Compound & Symmetry & Case & Method & Remark & Result \\
\hline
wurtzite cadmium sulfide & - & sulfur-site bismuth & DD-RSH-CAM & a further charge may be stable; this method missed its lab check & maximum stable charge state 3 e; q_min (lowest stable charge state) -1 e \\
sphalerite zinc telluride & - & zinc-site gadolinium & hybrid DFT (HSE06) & this method missed its lab check & maximum stable charge state 1 e \\
rhombohedral lanthanum aluminate & R-3c, No. 167 & aluminum-site molybdenum & r2SCAN with HSE06 band edges & - & maximum stable charge state 3 e; q_min (lowest stable charge state) -1 e \\
monoclinic Al7InN8 & Cm, No. 8 & aluminum-site calcium, ordered-alloy cell, site 2a, N coordination number 4, mean interatomic distance to these N atoms 1.91 Å & hybrid DFT (HSE06) & a further charge may be stable; not checked against measurements & maximum stable charge state 1 e \\
zinc-blende ZnSe & - & potassium interstitial & DD-RSH-CAM & a lower state may be missing; this method missed its lab check & maximum stable charge state 1 e; q_min (lowest stable charge state) 0.00 e \\
cristobalite-like germanium diselenide & I-42d, No. 122 & molybdenum interstitial & hybrid DFT (HSE06) & a lower state may be missing; a further charge may be stable; this method missed its lab check & maximum stable charge state 3 e; q_min (lowest stable charge state) -3 e \\
tetragonal AlGaSb2 & P-4m2, No. 115 & gallium-site chromium, ordered phase of the alloy & r2SCAN+rVV10 with HSE06 band edges & a further charge may be stable; this method missed its lab check & maximum stable charge state 0.00 e \\
rutile germanium dioxide & P42/mnm, No. 136 & germanium-site potassium & hybrid DFT (HSE06) & a further charge may be stable & maximum stable charge state 2 e; q_min (lowest stable charge state) -3 e \\
monoclinic arsenic triselenide & P21/c, No. 14 & arsenic-site rhodium, 4e site, 3-fold Se coordination, ⟨d⟩ = 2.42 Å & DD-RSH-CAM & a charge may not be stable; a further charge may be stable & maximum stable charge state 2 e; q_min (lowest stable charge state) -4 e \\
orthorhombic tantalum(V) nitride (Ta3N5) & Cmcm, No. 63 & tantalum-site platinum, 8f Wyckoff site, 6 N neighbours, mean distance 2.09 Å & DD-RSH-CAM & a further charge may be stable & maximum stable charge state 3 e \\
Ge4Se3S & P-1 & Ti on Ge's site, an ordered alloy, on the 2i site with 1 S + 2 Se neighbours at a mean 2.53 Å & DD-RSH-CAM & this method missed its lab check & maximum stable charge state 1 e; q_min (lowest stable charge state) 0.00 e \\
InAlP2 & P-4m2 & interstitial O & DD-RSH-CAM & a lower state may be missing; this method missed its lab check & maximum stable charge state 0.00 e; q_min (lowest stable charge state) -2 e \\
ZrSiO4 & I41/amd & Al on Si's site & hybrid DFT (HSE06) & the carriers may be the host's own; a charge may not be stable; a further charge may be stable; not checked against measurements & maximum stable charge state 1 e \\
galena (lead sulfide) & Fm-3m, No. 225 & sulfur-site bromine & DD-RSH-CAM & a further charge may be stable; this method missed its lab check & maximum stable charge state 1 e; q_min (lowest stable charge state) 0.00 e \\
cubic boron phosphide & - & platinum interstitial & r2SCAN with HSE06 band edges & a lower state may be missing; a further charge may be stable; a charge may not be stable & maximum stable charge state 2 e \\
orthorhombic MgO2Zn & Pmc21, No. 26 & magnesium-site lithium, ordered phase of the alloy & hybrid DFT (HSE06) & a lower state may be missing; a further charge may be stable; not checked against measurements & maximum stable charge state 1 e; q_min (lowest stable charge state) -1 e \\
rhombohedral Bi2Te3 & R-3m & interstitial P & hybrid DFT (HSE06) & a lower state may be missing; a further charge may be stable; this method missed its lab check & maximum stable charge state 3 e; q_min (lowest stable charge state) -1 e \\
CuAu-ordered GaAlAs2 & P-4m2 & interstitial Ni, an ordered alloy & r2SCAN with HSE06 band edges & a lower state may be missing & maximum stable charge state 1 e; q_min (lowest stable charge state) 0.00 e \\
In3AlAs4 & P-43m & interstitial Au, an ordered alloy & DD-RSH-CAM & a lower state may be missing; this method missed its lab check & maximum stable charge state 1 e; q_min (lowest stable charge state) 0.00 e \\
ceria (CeO2) & Fm-3m, No. 225 & cerium-site lithium & r2SCAN with HSE06 band edges & a further charge may be stable & maximum stable charge state 1 e; q_min (lowest stable charge state) -3 e \\
triclinic Ge4S3Se & P-1, No. 2 & ruthenium interstitial, ordered phase of the alloy & DD-RSH-CAM & a lower state may be missing; this method missed its lab check & maximum stable charge state 2 e; q_min (lowest stable charge state) -2 e \\
cubic Al8As7Sb & F-43m, No. 216 & aluminum-site sodium, ordered alloy, 16e site, 4 As neighbours at a mean 2.48 Å & hybrid DFT (HSE06) & a further charge may be stable & maximum stable charge state 0.00 e; q_min (lowest stable charge state) -2 e \\
rock-salt PbSe & Fm-3m & Si on Pb's site & hybrid DFT (HSE06) & this method missed its lab check & maximum stable charge state 2 e; q_min (lowest stable charge state) 0.00 e \\
Ta_Se defect in a free-standing 2H-WSe2 monolayer & - & - & hybrid DFT (HSE06) & - & highest stable charge state 1 e; q_min (stable charge states) -1 e \\